Calculated properties

compound  symmetry  functional  remark  atomic volume [Å^3/atom]
Pb3TeSe8  R-3m  rVV10  -  28.1
zinc-blende BeSe  F-43m  PBEsol  -  16.9
B20 CoSi  P213  LDA  -  10.3
SnW3S7Se  P3m1  GFN1-xTB (tight binding)  doubtful: it relaxed to a cell whose proportions differ from the given one's by over 8%  17.2